First-principles data

We ran rev-vdW-DF2 on O3 adsorbed on bare Pt(111) (coverage 0.94 per nm², intact) (remark: at best metastable, as a reacted form is lower in r2SCAN+rVV10) and found that its shortest O-Pt bond length between adsorbate and surface is 2.02 Å.